First-principles data

compound	system	method	remark	result
elementary step CH2CHO* + * → CH2CH* + O* on Mo(110)	-	r2SCAN+rVV10//rev-vdW-DF2	the same calculation in rev-vdW-DF2 missed its lab check	activation barrier from the adsorbed reactant 0.55 eV
gaseous Mo(N2)⁻	sextet, anion of: (dinitrogen)molybdenum	ωB97X-D3(BJ)	-	Hirshfeld charge on the Mo atom -0.96 e; Hirshfeld charge on the dinitrogen ligand -0.04 e; Hirshfeld spin population on the Mo atom 5.00; Hirshfeld spin population on the dinitrogen ligand 0.00
surface-hydroxylated m-HfO2(-111) (2.3 OH_t and 2.3 OH_br per nm²)	surface Hf atom (bonded to 6 O, and to Cl of the adsorbate; 2.0 Å below the adsorbate-free surface's top heavy atom; one of 3 alike) beside the adsorbed product of the step O-H* + MoOCl4 → O-MoOCl3* + HCl, coverage 0.76 per nm²	HSE06 ΔSCF on r2SCAN+rVV10 geometries	its lab check passed, but had no case like this; its calibration, in a metal, may not carry over; the product may have lower forms; less sure for a transition metal in a compound	core-level Hf 4f7/2 binding energy (from the vacuum level of the adsorbate-free surface, calibrated to one measured line) 21.56 eV
transition state of the gas-phase protolysis Mo(CH2CHCH2)Cp(CO)2 + HI → MoCpI(CO)2 + CH3CHCH2	singlet path	ωB97X-D3(BJ)	-	Mo-C distance (breaking bond) 2.17 Å; Mo-C Mayer bond order (breaking bond) 1.82; H-I distance (breaking bond) 2.03 Å; H-I Mayer bond order (breaking bond) 0.52; Mo-I distance (forming bond) 3.98 Å; Mo-I Mayer bond order (forming bond) 0.11